Simulation summary

- Si with 1×10¹⁴ cm⁻³ Al at +0.33% strain: VASP (PBEsol) (remark: the next with an even envelope) energy gap to the next level 22.2 meV
- SrCdOS (space group P63mc): HSE06 hybrid DFT computed smallest valence-to-conduction band separation at the same k-point 3.00 eV
- InAs: the InAs(110) surface with 1 O and 1 Si added, structure 4aa29c: our DFT code (PBEsol) total energy change from the initial state -0.76 eV
- BaGaSiH (space group P3m1): r2SCAN meta-GGA net magnetization 0.0 μB/atom